Computed values

## CF4 adsorbed on aminated monoclinic HfO2(001), with 3.8 bridging NH2 and 3.8 bridging OH per nm², non-dissociative adsorption, θ = 0.95 nm⁻²
r2SCAN+rVV10 results
remark: the surface is metastable, as it has a lower form
shortest non-bonded adsorbate F to surface Hf distance: 3.08 Å
largest change in C–F bond distance upon adsorption: 0.009 Å